a single Ni adatom on Nb(100) by r2SCAN+rVV10 (remark: the program warned about an electronic state) → d$_{TS}$(ad–Nb), shortest, lowest-barrier hop 2.29 Å, height above the topmost atom of the clean surface at the saddle point of the lowest-barrier hop 0.83 Å, Bader charge at the saddle point of the lowest-barrier hop -0.89 e, magnitude of the adatom's Hirshfeld magnetic moment (spin only) at the easiest hop's transition state 0.04 Bohr magnetons